Computed values

InGaNSb(11-20) [R3m], 3.9 Å film by PW91 => calculated band gap 1.39 eV
Sc2GaAlO6 [R3], neutral Sc vacancy (site 2 of 2), 40-atom cell by HSEsol => calculated widest gap near the Fermi level 4.292 eV, calculated gap between filled and empty levels 1.157 eV, net spin moment of the cell 3 μB, largest spin moment on one atom 0.642 μB
Co3PtSi4 [R3] by GGA-PBE => lattice constant a 6.410 Å, lattice constant c 7.956 Å, density 8.521 g/cm³, mean distance to the nearest neighbour 2.363 Å, mean distance from Pt to its 13 nearest neighbours 2.637 Å
HgCdTe2 [Fdd2] by Stillinger-Weber (force field) => volume 33.8 Å³/atom
lutetium orthoniobate (LuNbO4) [Cmmm] by r2SCAN meta-GGA => lattice constant a 6.844 Å, lattice constant b 7.024 Å, lattice constant c 3.203 Å, density 7.158 g/cm³, mean distance to the nearest neighbour 2.016 Å, mean distance from Nb to its 6 nearest neighbours 2.010 Å
TiNbC2(11-20) [R-3m], 6.2 Å film by GGA-PBEsol => mean distance to the nearest neighbour 2.073 Å, distance between the film's outermost nuclei 4.592 Å, shortest distance between two atoms 2.031 Å
HfVS4 [P2/m], 2D slab, 2 layers by PBE+D3(BJ) => density of states within about 0.2 eV of the Fermi level 0.453 states/eV per atom, spin polarisation near the Fermi level 89.94 %, largest spin moment on one atom 1.042 μB
C54 titanium disilicide(001) [Fddd], 10.6 Å film by GGA-PBEsol => work function 3.79 eV [experiment: TiSi2 (Fddd): work function = 3.95 eV]
ZrTiSi2(100) [Pmn2_1], 5.6 Å film by GGA-PBE => mean distance to the nearest neighbour 2.503 Å, distance between the film's outermost nuclei 3.919 Å, shortest distance between two atoms 2.396 Å
In3Al3P4As2 [Cm], neutral antisite Al on the In sublattice (next to 4 P), 36-atom cell, from the pure elements by revTPSS (remark: doubtful: it includes the strain energy of another functional's geometry) => formation energy -0.91 eV
InGa2P3 [I-4m2], neutral O interstitial, 30-atom cell, from the pure elements by r2SCAN meta-GGA => formation energy -1.38 eV
W2SiGe3 [Amm2] by DFT-LDA (remark: doubtful: it includes the strain energy of another functional's geometry) => formation energy -0.09 eV/atom
AlN [Fm-3m], (001) surface, 6.1 Å film by PBEsol+D3 => electron affinity 1.61 eV [experiment: AlN (phase not stated): electron affinity = 1.9 eV (clean surface, approximate)]
V4GaS8 [F-43m], (001) surface, 14.4 Å film by WC => work function 5.28 eV
GeSnO4(010) [Cmmm], 13.1 Å film by PBE+D3(BJ) => ionization potential 7.28 eV
elemental ruthenium (Ru) [Fm-3m], (111) surface plane, 10.9 Å film by GGA-PBEsol => mean distance to the nearest neighbour 2.600 Å, distance between the film's outermost nuclei 8.553 Å, shortest distance between two atoms 2.583 Å
rh-diindium trioxide(0001), 14.6 Å film by revPBE+D3(BJ) => ionization potential 6.28 eV [experiment: In2O3 (Ia-3): ionisation energy = 8.15 eV]
Hf3SSe5 [Cm] by PET-OMAD-S+D3(BJ) (machine-learned potential) => shear modulus (Hill average) 32.61 GPa, Young's modulus (Hill average) 78.24 GPa, Poisson's ratio (Hill average) 0.200
zinc-blende SiGe(110) [F-43m], 3.9 Å film, hydrogen-capped by GGA-PBEsol => surface energy relative to the bulk and H2 molecules 0.245 J/m²
BiSbTe3 [R3m], sheet, 3 layers by r2SCAN+D3(BJ) (remark: doubtful) => electron affinity 4.23 eV
InGaN2(11-20) [P3m1], 5.0 Å film by HSE06@PBE => ionization potential 6.12 eV
HfTiSi4(010) [Amm2], 7.2 Å film by GGA-PBE => work function 4.52 eV
Ti4Ta2NbMoC8 [Pm] by r2SCAN meta-GGA => density 8.212 g/cm³, mean distance to the nearest neighbour 2.185 Å, lattice constant a 5.383 Å, lattice constant b 3.108 Å, lattice constant c 10.29 Å, β of the conventional cell 100.0 °
TiTa2NbC4 [P-1] by r2SCAN meta-GGA => density of states within about 0.4 eV of the Fermi level 0.310 states/eV per atom
Na4MnNiCl8 [P2/m] by HSE06 hybrid DFT => magnetic moment 0.50 μB/atom
TeSe5 [C2], (100) surface, 21.0 Å film by GGA-PBEsol => mean distance to the nearest neighbour 2.461 Å, distance between the film's outermost nuclei 19.57 Å, shortest distance between two atoms 2.325 Å
Sb4Se3S3 [C2/m] by PET-MAD-S 1.6+D3(BJ) (machine-learned potential) => bulk modulus 36 GPa
TaNb2N3 [Cm], Hf dopant on a Nb site (site 1 of 4), 1 in 12 by SevenNet-0+D3(BJ) (machine-learned potential) => substitution energy -1.08 eV
Sn3C2Ge [P3m1] by GGA-PBE (remark: doubtful: it includes the strain energy of another functional's geometry) => formation energy 0.85 eV/atom
GST-124 (GeSb2Te4) [R3m], 2D slab, 1 layer by HSE06 hybrid DFT => calculated band gap 0.67 eV
anhydrous lithium hydroxide (LiOH), neutral H vacancy in a sheet, 24-atom cell by GGA-PBE => calculated widest gap near the Fermi level 2.853 eV, calculated gap between filled and empty levels 0.880 eV
BeCd2Te3 [Imm2] by r2SCAN meta-GGA => volume 30.5 Å³/atom